Calculated properties

Q: What does r²SCAN give for the 99Ru Mössbauer spectrum of Sc4RuTe in P2_1/m, #11?
A: The isomer shift against Ru metal (Ru) is 0.15 mm/s, the quadrupole coupling (Ru) is 0.83 mm/s, the field gradient Vzz (Ru) is 10.7 ×10²¹ V/m² and the field gradient's asymmetry (Ru) is 0.35.

Q: What does r²SCAN give for Cr2MnFeAl2 in P4mm?
A: The shear modulus is 64.0 GPa, the Young's modulus is 158 GPa, the Poisson ratio is 0.23, the density is 5.44 g/cm³, the hydrostatic bulk modulus is 97.3 GPa and the universal anisotropy index is 5.3.

Task: estimate the r²SCAN result for Lu5Os2O12 in C2/m.
Answer: distance to the next valence band of its spin 0.00 eV

Q: What does r2SCAN shifted to the HSE06 gap give for BaHg2O2Cl2 in P4/mbm, #127?
A: The refractive index at long wavelengths is 2.01, the electronic permittivity is 4.03, the refractive index at 589 nm is 2.07, the birefringence at long wavelengths is 0.086, the birefringence at 589 nm is 0.096 and the Abbe number is 24.

Task: estimate the r²SCAN result for AgV3O8 in P-3m1.
Answer: computed band gap 1.0 eV

Task: estimate the r2SCAN+rVV10 result for Ta2PdSe2S4 in C2/m, #12.
Answer: electrons per atom (filled shells, Pd 4d) 8.9, band centre from the Fermi level (filled shells, Pd 4d) -3.50 eV, electrons per atom (filled shells, Ta 5d) 3.7, electrons per atom (filled shells, Se 4p) 4.3, band centre from the Fermi level (filled shells, Se 4p) -3.38 eV and electrons per atom (filled shells, S 3p) 4.4

Q: What does r²SCAN give for CsV3O6(SeO3)2 in P6_3, #173?
A: The elastic constant (C11) is 99.9 GPa, the elastic constant (C12) is 47.2 GPa, the elastic constant (C13) is 19.8 GPa, the elastic constant (C33) is 39.2 GPa and the elastic constant (C44) is 22.1 GPa.

Q: What does r²SCAN give for BaZnGaGe2 in I-4m2, #119?
A: The permittivity at 633 nm (ε1) is 6.9 and the permittivity at 633 nm (ε2) is 30.

Task: estimate the r²SCAN result for CaZr4Ir5 in P4/mmm, #123.
Answer: absorption of a small sphere in water (400 to 700 nm) 16 μm²/μm³ and absorption of a small sphere in water (700 to 1350 nm) 6.0 μm²/μm³

Task: estimate the r²SCAN result for Sr2MgAu4Si3 in P-4m2, #115.
Answer: mean Bader charge (Sr) 1.42 e, mean Bader charge (Mg) 1.55 e, mean Bader charge (Au) -1.25 e and mean Bader charge (Si) 0.21 e

Task: estimate the r2SCAN+rVV10 result for KPbPS4 in Pnma.
Answer: electron density of states mass 1.9 m_e, effective density of conduction states at 300 K 6.5e+19 per cm³, distance to the next conduction band 0.00 eV, hole mass 3.5 m_e, hole density of states mass 8.9 m_e and effective density of valence states at 300 K 6.7e+20 per cm³

Q: What does r2SCAN+SOC give for Cs3Ag(PO4)2 in C2/m?
A: The valence spin splitting is 0.00 meV, the valence spin splitting coefficient α is 0.00 eV Å, the conduction spin splitting is 0.00 meV and the conduction spin splitting coefficient α is 0.00 eV Å.